Simulation summary

crystal	system	method	remark	BE(Ru 3d5/2) relative to the Fermi edge with single-line experimental calibration [eV]	Ru 3d5/2 core-level shift with respect to the substrate line [eV]
Ru(0001) surface with a 1/4 ML p(2×2) oxygen adlayer in hcp hollow sites	surface Ru atom (bonded to O and 9 Ru, and to Cl of the adsorbate; 1.1 Å below the adsorbate-free surface's top heavy atom; one of 4 alike) beside reacted SiMeCl3 (split into CH3ClSi (on O and Ru) and 2 × Cl (on Ru)), θ = 0.99 nm⁻²	RPBE ΔSCF on r2SCAN+rVV10 geometries	its lab check passed, but had no case like this; other products may be lower	280.09	0.10